According to LAK on r2SCAN+rVV10 geometries, MoSe2 (2H polytype, P63/mmc) containing 6.7×10²⁰ V atoms per cm³ on 4.17% of its Mo lattice sites (bulk layered crystal, periodic array of neutral dopants, at the undoped r2SCAN+rVV10 lattice, no spin-orbit coupling) (remark: not checked against measurements) has a shift of the valence band edge on doping (aligned at the host's cores) of 0.084 eV, a spectral weight kept by the valence band edge of 96 %, a share of the valence band edge on V of 5.9 %, a shift of the conduction band edge on doping (aligned at the host's cores) of 0.039 eV, a spectral weight kept by the conduction band edge of 99 % and a share of the conduction band edge on V of 1.5 %.
According to DFT-r2SCAN, cubic ZnS (F-43m) with Ga on 1.56% of the Zn sites (4.0×10²⁰ cm⁻³) (periodic array of neutral dopants, at the undoped r2SCAN lattice, no spin-orbit coupling) (remark: not checked against measurements) has a shift of the valence band edge on doping (aligned at the host's cores) of -0.008 eV, a spectral weight kept by the valence band edge of 99 %, a share of the valence band edge on Ga of 0.1 % and a spin splitting of the valence band edge (minority minus majority) of 0.006 eV.